Computed values

Calculations on the (1 0 1) surface plane of Ti$_2$Ge (I4/mcm) (7.8 Å film) with r²SCAN yield a surface energy of 1.96 J/m^2.

With GGA-PBEsol, we obtain for indium replacing tin in Cu$_3$Sn$_2$Bi (P6$_3$/mmc) (1 in 12) a near-Fermi-level density of states (DOS, window half-width ≈ 0.4 eV) of 0.381 states/eV per atom.

With HSE, we obtain for TlAlPo2 (I4/mcm) a calculated band gap of 0.43 eV.

With r²SCAN, we obtain for sulfur replacing nitrogen (site 1 of 2) in Sc$_2$Hf$_3$NbN$_6$ (C2/m) (1 in 18) a lattice constant a of 5.573 Å, a unit-cell parameter b of 9.627 Å, a c lattice constant of 5.548 Å, an average distance from the impurity site to the 6 nearest atoms of 2.449 Å and a change in average atomic volume of 2.951 %.

With SOGGA, we obtain for Mg$_2$Zn$_3$Se$_4$Te (R3m) a formation energy from the elements of -0.70 eV atom⁻¹.

With CAM-B3LYP, we obtain for BeHg2Te3 (P3m1) a calculated widest gap in the density of states around E$_F$ of 2.879 eV and a calculated energy gap between occupied and unoccupied states of 2.879 eV.

Calculations on Ni$_5$SiAs (P4/mmm) with r²SCAN+rVV10 yield a near-Fermi-level density of states (DOS, window half-width ≈ 0.4 eV) of 0.509 states/eV per atom.

Calculations on the (110) surface of Y2ZrSb3 (I4/mmm) (12.0 Å film) with HSE yield an electron work function of 3.72 eV.